Calculated properties

- Ru(0001) with a terrace F coverage of 8.9 nm⁻², etch step *RuO + *F → RuOF(g) (the Ru is an adatom, and takes F from the terrace), surface unit cell of 1.01 nm²: r2SCAN+rVV10 (remark: a structure isn't fully relaxed) ruthenium-fluorine distance in the transition-state geometry, for the bond that forms 2.52 angstrom, Ru-F distance at the transition state, a bond that the reaction breaks, shorter of two 2.52 angstrom, Ru-F interatomic distance at the saddle point, longer of two bonds the reaction breaks 4.15 angstrom, lower bound for the TS imaginary mode (magnitude) 127 cm-1